Within GGA-PBEsol, trigonal ScBN$_{2}$ (space group P3m1) (in the InBN$_{2}$ lattice) (remark: doubtful) is found to have a CBM effective mass of 1.17 m_0.